Simulation summary

## P6/mmm ZrB2(11-20) on P42/nmc ZrO2(001)
r2SCAN+rVV10 results
remark: this method failed a lab check: work of separation
interface separation energy: 2.34 J m⁻²

## Pm-3m TaIr3(100)/Fm-3m TaC(100) stack
r2SCAN+rVV10 results
interface separation energy: 3.74 J m⁻²
closest atomic contact across the interface: 2.02 angstrom
contact potential difference Φ(TaIr3) − Φ(TaC): 1.53 eV